Simulation summary

Mo2NbSi2V3 (Pmm2) (+1.5% [010] uniaxial strain, lateral dimensions fixed) was studied in PBEsol, where its density of states within about 0.2 eV of the Fermi level equals 0.688 states/eV per atom, its energy relative to the unstrained cell equals 4.067 meV/atom and its uniaxial stress, positive in tension equals 6.050 GPa.
Within HSEsol, Au4Ni2TaV (C222) is found to have a density of states within about 0.2 eV of the Fermi level of 0.301 states/eV per atom, a spin polarisation near the Fermi level of 0.75 % and a largest spin moment on one atom of 2.275 μB.
Within rev-vdW-DF2, HfZrTiSe6 (Cm) (on the lattice of HfZrTiS6) is found to have a density of states within about 0.2 eV of the Fermi level of 0.220 states/eV per atom.
anti-rutile NTi2 ((100)-plane biaxial strain: +2.4%) was studied in rVV10, where its density of states within about 0.2 eV of the Fermi level equals 0.532 states/eV per atom, its energy relative to the unstrained cell equals 14.20 meV/atom and its mean in-plane stress, positive in tension equals 7.543 GPa.
HfMg2Pb (P4/mmm) (shear strain of +2.25% between the [100] and [001] directions) was studied in LDA, where its density of states within about 0.2 eV of the Fermi level equals 0.436 states/eV per atom, its mean Fermi velocity equals 6.030 10⁵ m/s, its energy relative to the unstrained cell equals 1.782 meV/atom and its shear stress equals 1.196 GPa.
ZrFe2In (P4/mmm) was studied in PBEsol, where its density of states within about 0.2 eV of the Fermi level equals 1.062 states/eV per atom, its mean Fermi velocity equals 1.735 10⁵ m/s, its spin polarisation near the Fermi level equals -77.40 %, its largest spin moment on one atom equals 0.657 μB, its magnetocrystalline anisotropy (positive for an easy axis) equals -0.031 meV/atom and its magnetocrystalline anisotropy per volume (positive for an easy axis) equals -0.337 MJ/m³.
Ba6BiInSb (P-6) was studied in vdW-DF, where its density of states within about 0.2 eV of the Fermi level equals 0.904 states/eV per atom.
Ni2MnGa (I4/mmm) (at 15 GPa) was studied in LDA, where its density of states within about 0.2 eV of the Fermi level equals 0.720 states/eV per atom, its mean Fermi velocity equals 2.781 10⁵ m/s, its spin polarisation near the Fermi level equals -27.99 %, its largest spin moment on one atom equals 2.749 μB, its magnetocrystalline anisotropy (positive for an easy axis) equals -0.196 meV/atom and its magnetocrystalline anisotropy per volume (positive for an easy axis) equals -2.990 MJ/m³. When Ni2MnGa (L2_1, Fm-3m) at ambient pressure is measured, the ordered moment is 2.74 μB (for Mn, extrapolated to 0 K, polarised neutron scattering). When Ni2MnGa (tetragonal martensite) at ambient pressure is measured, the magnetic anisotropy constant is 0.117 MJ/m³ (single crystal, below 276 K).
Within r2SCAN, AgMoPd4 (Pmmm) ((010)-plane biaxial strain: +1.2%) is found to have a density of states within about 0.2 eV of the Fermi level of 0.550 states/eV per atom, an energy relative to the unstrained cell of 2.876 meV/atom and a mean in-plane stress, positive in tension of 2.432 GPa.
Within TM, N2SeTi2 (P-3m1) (lattice fixed to that of Ti2N2S) is found to have a density of states within about 0.2 eV of the Fermi level of 0.103 states/eV per atom.
Ti3SiB (Cmcm) (at 4 GPa) was studied in BEEF-vdW, where its density of states within about 0.2 eV of the Fermi level equals 0.720 states/eV per atom.
Within PBEsol, Co5Fe3 (Pmmm) is found to have a density of states within about 0.2 eV of the Fermi level of 0.997 states/eV per atom, a spin polarisation near the Fermi level of -70.73 % and a largest spin moment on one atom of 2.660 μB.
InNi2U (Fm-3m) ((001)-plane biaxial strain: +3.6%) was studied in HISS, where its density of states within about 0.2 eV of the Fermi level equals 0.697 states/eV per atom, its mean Fermi velocity equals 3.611 10⁵ m/s, its energy relative to the unstrained cell equals 29.03 meV/atom and its mean in-plane stress, positive in tension equals 7.331 GPa.
MnRuZn4 (Immm) was studied in LDA (remark: not the ground state), where its density of states within about 0.2 eV of the Fermi level equals 0.422 states/eV per atom, its spin polarisation near the Fermi level equals -16.52 % and its largest spin moment on one atom equals 3.353 μB.
1T-PdSe2 (P-3m1) (+2.4% uniaxial strain along [0001], other dimensions held) was studied in LDA, where its density of states within about 0.2 eV of the Fermi level equals 0.404 states/eV per atom, its mean Fermi velocity equals 5.718 10⁵ m/s, its energy relative to the unstrained cell equals 2.948 meV/atom and its uniaxial stress, positive in tension equals 2.012 GPa.
TiNb3Ga4 (Pmm2) was studied in vdW-DF3-opt1, where its density of states within about 0.2 eV of the Fermi level equals 0.408 states/eV per atom.